First-principles data

Formula  Space group  System  Functional  Remark  Overall reaction energy, normalized per atom removed [eV]
bulk crystalline MnCl2  R-3m  etch reaction MnCl2(s) + CF3COOH(g) → MnCl(CF3COO)(g) + HCl(g)  ωB97M-V//r2SCAN+rVV10  only r2SCAN+rVV10 has a lab check's verdict  2.63
bulk Y2O3  Ia-3  etch reaction 1/2 Y2O3(s) + 3 CH3SH(g) → Y(SCH3)3(g) + 1.5 H2O(g)  RPBE//r2SCAN+rVV10  only r2SCAN+rVV10 has a lab check's verdict  2.89
ZrO2(-111) (monoclinic, fluorinated surface, 18.0 F/nm²)  -  reaction Zr* + 4 F* + 2 Ga(NMe2)3(g) → Zr vacancy + ZrF2(NMe2)2(g) + 2 GaF(NMe2)2(g) at a top Zr atom (originally bonded to 6 F; already out on the surface, 6.4 Å from its lattice site), 1.33 nm² supercell with the surface rebuilt  rev-vdW-DF2//r2SCAN+rVV10  r2SCAN+rVV10 missed its lab check on which materials etch; the surface has many rebuilt forms, and lower ones may exist; the surface is metastable, as it has a lower form  2.85
ScF3(100) at its fivefold site  -  reaction Sc* + 3 F* + 2 SiI4(g) → Sc vacancy + ScFI2(g) + 2 SiFI3(g) at a top Sc atom (originally bonded to 5 F), 1.62 nm² cell  ωB97M-V//r2SCAN+rVV10  r2SCAN+rVV10 missed its lab check on which materials etch; includes a rearrangement of the surface; the vacancy's form may be peculiar to r2SCAN+rVV10  4.74
Ni(111) with an adatom  -  reaction Ni* + Htfac(g) → Ni(tfac)(g) + 0.5 H2(g) (tfac = trifluoroacetylacetonate) at the added Ni atom (originally bonded to 3 Ni), 1.30 nm² cell  rev-vdW-DF2//r2SCAN+rVV10  not checked against measurements  1.34
α-AlF3(01-12), six-coordinated site  -  reaction Al* + 3 F* + THF(g) → Al vacancy + AlF3(THF)(g) at a top Al atom (originally bonded to 6 F), 1.92 nm² surface cell  ωB97M-V//r2SCAN+rVV10  not checked against measurements  3.78